First-principles data

In-Ga-Zn oxide (amorphous, 3:1:1 metal atomic ratio), In atom (bonded to 6 O at 2.14 to 2.26 Å), quenched sample no. 6, free of defects / r2SCAN (remark: such values missed their lab check, which had only other elements; a learned potential made the glass; the sign means little, as η is near 1) / ¹¹⁵In quadrupolar coupling constant C_Q: -183 MHz / EFG asymmetry parameter η: 0.95
In-Ga-Zn oxide (amorphous, 10:1:1 metal atomic ratio), hydroxyl's O at interstitial H (charge +1) / LAK with a full core hole on r2SCAN geometries (remark: such values missed their lab check; a learned potential made the glass; some sites aren't minima in HSE06; some sites include a lasting rearrangement of the glass) / site-to-site variation in the centroid shift of the oxygen K-edge absorption spectrum (1σ, 28 sites): 0.22 eV / centroid shift of the O K-edge X-ray absorption, same atom with versus without the defect, mean over 6 sites bonded to 2 In: 0.99 eV / ⟨ΔE<sub>centroid</sub>⟩ (O K-edge XAS, same atom with defect minus without, mean over the 7 sites bonded to 2 In and 1 Zn): 0.98 eV / centroid shift of the O K-edge X-ray absorption, same atom with versus without the defect, mean over 13 sites bonded to 3 In: 1.02 eV